Calculated properties

Ag2FeCuP2O8 [P-4] (+1.5% uniaxial strain along [001]) was studied in optPBE-vdW, where its maximum local spin moment equals 3.686 μB.
Within DFT (LDA), YFe4Cu3O12 [Im-3] (spins parallel) is found to have a maximum local spin moment of 1.374 μB.
Ca₂AlCrF₁₀ [P1̄, no. 2] (at 6 GPa) was studied in DFT (r2SCAN), where its maximum local spin moment equals 2.844 μB.
Ba₂OsBiO₆ [R3̄, no. 148] was studied in HSE12s, where its maximum local spin moment equals 2.308 μB.
La₂FeScSe₆ [Fm3̄m, no. 225] (same cell size and shape as La₂FeAlSe₆) was studied in DFT (r2SCAN) (remark: doubtful), where its maximum local spin moment equals 0.968 μB.
SrVO₃ [P2₁/m, no. 11] was studied in PBEsol+SOC, where its maximum local spin moment equals 0.963 μB and its largest magnitude of the atomic orbital moment μ_L equals 0.024 μB.
Rb₂MnCl₆ [Fm3̄m, no. 225] (magnetic configuration: parallel) was studied in DFT (r2SCAN), where its maximum local spin moment equals 3.071 μB.
TiFe2Si [Fm-3m] (on the lattice of TiFe2Ge) was studied in DFT (PBEsol), where its maximum local spin moment equals 0.000 μB, its Hill-averaged Poisson ratio equals 0.227, its longitudinal sound velocity v_l (polycrystalline) equals 7.657 km/s, its polycrystalline transverse sound velocity equals 4.552 km/s and its θ_D from elastic constants equals 660.0 K.
Within DFT (PBEsol), Fe6PtNi [Fm-3m] (+0.75% biaxial strain in the (110) plane) is found to have a maximum local spin moment of 2.623 μB, an elastic strain energy of 0.298 meV atom⁻¹ and a mean in-plane stress σ_∥ (positive = tensile) of 0.475 GPa.
La3FeO6 [Cmc21] was studied in DFT (r2SCAN), where its maximum local spin moment equals 3.920 μB and its median optical transition energy E_med equals 8.417 eV.
BaAl₂Mn₂O₈ [P3̄, no. 147] was studied in LDA+U, where its maximum local spin moment equals 2.467 μB.
InCrFCl₂ [P4/mmm, no. 123] (magnetic configuration: parallel) was studied in HISS, where its maximum local spin moment equals 3.119 μB.
Na₂LiFeH₆ [P3̄m1, no. 164] (magnetic ordering: 120° spiral) was studied in DFT (PBEsol), where its maximum local spin moment equals 1.091 μB and its energy difference E − E(ferromagnetic start) equals 2.531 meV per Fe atom.
Within hybrid DFT (HSE06), copper molybdate [C2/c, no. 15] is found to have a maximum local spin moment of 0.768 μB.
BaCaMnO₄ [I4mm, no. 107] (uniaxial strain ε = +1% along [001]) was studied in r2SCAN+rVV10, where its maximum local spin moment equals 2.547 μB.
Ag₂Cr₃NbS₈ [R3̄m, no. 166] (++− spin pattern) was studied in PBEsol+SOC, where its maximum local spin moment equals 2.740 μB, its largest magnitude of the atomic orbital moment μ_L equals 0.030 μB and its relative energy (ferromagnetic start = 0) equals 21.54 meV per Cr atom.
Ag₂CoI₄ [P4̄2m, no. 111] (++− spin pattern) was studied in DFT (PBEsol), where its maximum local spin moment equals 2.293 μB and its energy relative to the state initialized with parallel spins equals -6.020 meV per Co atom.
Within DFT (PBEsol), RuAg₂Cu₃ [P3m1, no. 156] ((0001) biaxial strain, ε = +1.2%) (remark: doubtful) is found to have a maximum local spin moment of 0.499 μB and an elastic strain energy of 3.814 meV atom⁻¹.
MnIrO₄ [P2/m, no. 10] ((100) biaxial strain, ε = +2%) was studied in hybrid DFT (HSE06) (remark: doubtful), where its maximum local spin moment equals 3.298 μB.
Within hybrid DFT (HSE06), V₂MoO₆ [P3̄1m, no. 162] ((0001) biaxial strain, ε = +1.2%) is found to have a maximum local spin moment of 1.643 μB.
Within DFT (PBEsol), LaCmBr₃Cl₃ [P6̄, no. 174] (uniaxial strain ε = +1.5% along [112̄0]) is found to have a maximum local spin moment of 6.729 μB, an elastic strain energy of 0.493 meV atom⁻¹ and a σ (uniaxial, tension positive) of 0.466 GPa.
Ba₂VO₃H [Immm, no. 71] was studied in TM, where its maximum local spin moment equals 1.612 μB.
Within hybrid DFT (HSE06), TiHf2VO8 [C222] (+1% biaxial strain in the (100) plane) is found to have a maximum local spin moment of 0.877 μB.
When unstrained MnS2 (pyrite, Pa-3) is measured, the ordered moment is 5 μB (for Mn). Within DFT (r2SCAN), manganese disulfide [R3̄m, no. 166] (same cell size and shape as TiS₂) is found to have a maximum local spin moment of 3.180 μB.